DFT results

Compound; Case; Method; Remark; Zn 1s XPS binding energy shift (initial-state approximation) referenced to the mean of all Zn sites in the defect-free film [eV]; Zn 1s BE shift (initial state only, same atom, defective minus pristine) [eV]
amorphous InGaZnO4; "Zn atom (bonded to 4 O; 3.23 Å from the defect) at an O vacancy holding two H (charge +2; as one H on metal and a hydroxyl; the missing O was bonded to 2 In, 1 Ga and 1 Zn; nearest metals Ga at 2.0 Å, In at 2.2 Å, Zn at 2.5 Å, In at 2.5 Å and Zn at 3.2 Å)"; r2SCAN meta-GGA; "not checked against measurements; a learned potential made the glass; without the cell's charged background, about 0.2 eV higher per unit of positive charge; with the core hole its sign may differ"; 0.11; 0.05